| compound | symmetry | case | functional | result |
|---|---|---|---|---|
| (010) AlCa2Zn3 surface | Cm | thickness t = 8.9 Å | optB86b-vdW | WF 3.73 eV |
| InLaOY2 | P4/mmm | neutral antisite La on the In sublattice (La_In), supercell size: 30 atoms | PBEsol | electronic density of states near the Fermi level (within about 0.4 eV) 0.726 states/eV per atom |
| Ba4Zr3O10 | I4/mmm | Ca substituting for Ba (9-fold site), 1 in 8 | r2SCAN | unit-cell edge length a 4.197 Å; unit-cell parameter c 29.88 Å; mean dopant-site bond length (CN = 9) 2.772 Å; volume change per atom -1.624 % |
| rhombohedral chromium(III) chloride | - | two-dimensional structure, 1 ML | rev-vdW-DF2 | max. atomic spin moment m_s 2.843 Bohr magnetons |